With DFT-r2SCAN, we obtain for AlC3Hf4 (space group P63/mmc, hexagonal) a mass density of 11.07 g/cm^3, an energy relative to competing phases of 0 meV atom⁻¹, an atomisation energy per atom of 7.43 eV/atom and a DOS at E_F of 0.16 per eV per atom.
Calculations on YPt2In (space group P63/mmc) with DFT-r2SCAN yield a mass density of 12.21 g/cm^3, an energy relative to competing phases of -27 meV atom⁻¹, an atomisation energy per atom of 5.53 eV/atom and a DOS at E_F of 0.57 per eV per atom.
With revTPSS, we obtain for Co21Ga2B6 (space group Fm-3m) a mass density of 8.73 g/cm^3 and a DOS at E_F of 1.06 per eV per atom.
With DFT-r2SCAN, we obtain for Au3Lu3Sb4 (space group I-43d, cubic) a mass density of 11.34 g/cm^3, an energy relative to competing phases of -11 meV atom⁻¹ and an atomisation energy per atom of 4.13 eV/atom.
With DFT-r2SCAN, we obtain for BiCY3 (space group Cmmm, orthorhombic) a mass density of 6.66 g/cm^3, an energy relative to competing phases of -4 meV atom⁻¹, an atomisation energy per atom of 5.16 eV/atom and a DOS at E_F of 0.50 per eV per atom.
With r2SCAN+rVV10, we obtain for Al2BiNdO6 (space group Imm2, orthorhombic) a mass density of 7.87 g/cm^3 and an energy relative to competing phases of 22 meV atom⁻¹.
Experiment gives BaF8Y2 (C2/m) a density of 4.97 g/cm³ (monoclinic, single crystal). Calculations on BaF8Y2 (space group C2/m, monoclinic) with DFT-r2SCAN yield a mass density of 5.03 g/cm^3, an energy relative to competing phases of -7 meV atom⁻¹ and an atomisation energy per atom of 5.98 eV/atom.
Calculations on Ba3BiN (space group P63/mmc, hexagonal) with rev-vdW-DF2 yield a mass density of 6.31 g/cm^3 and an energy relative to competing phases of -143 meV atom⁻¹.